Computed values

Formula; System; Functional; Remark; Result
bare Ru(0001) surface; "F atom (in F5Mo; bonded to Mo, and to Ru of the surface; F-Mo 2.11 Å, F-surface Ru 2.16 Å; one of 2 alike) of the adsorbed product of the step MoF6 → MoF5* + F*, areal coverage of 0.99 per square nanometer"; RPBE ΔSCF on r2SCAN+rVV10 geometries; "its lab check passed, but had no case like this; the product may have lower forms"; F 1s binding energy (referenced to the Fermi level, calibrated to one measured line) 683.32 eV
hydroxylated α-Al2O3(0001) slab carrying 15.3 bridging OH groups per square nanometer of surface; "F atom (in C5HF6O2, which has no bond to the surface; bonded to C; one of 6 alike) of reacted hexafluoroacetylacetone (enol) (split into C5HF6O2 (with no bond to the surface) and H (on O)), areal coverage of 0.73 per square nanometer"; r2SCAN ΔSCF on r2SCAN+rVV10 geometries; "its lab check passed, but had no case like this; other products may be lower"; F 1s XPS binding energy referred to the vacuum level of the surface before adsorption and calibrated to a single measured peak 692.51 eV
fluorinated monoclinic HfO2(-111), with 18.3 F per nm²; "surface F atom (bonded to Hf, and to Al of the adsorbate; 0.4 Å below the adsorbate-free surface's top heavy atom) beside reacted AlMe3 (split into CH3Al (on F) and C2H6 (with no bond to the surface)), coverage 0.76 per nm²"; PBEsol ΔSCF on r2SCAN+rVV10 geometries; "its lab check passed, but had no case like this; the surface is metastable, as it has a lower form; other products may be lower; less sure, as electrons probably drifted into a level that the hole pulls down"; F 1s XPS binding energy referred to the vacuum level of the surface before adsorption and calibrated to a single measured peak 693.14 eV
dehydrated amorphous SiO2 with strained, exposed Si sites and 1.4 free OH/nm²; "F atom (in CF2; bonded to C; one of 2 alike) of reacted CF2 (inserted into a surface Si-O bond), areal coverage of 0.69 per square nanometer"; HSE06 ΔSCF on r2SCAN+rVV10 geometries; "its lab check passed, but had no case like this; one small patch, and a learned potential made the glass; the surface is metastable, as it has a lower form; other products may be lower"; F 1s XPS binding energy referred to the vacuum level of the surface before adsorption and calibrated to a single measured peak 692.84 eV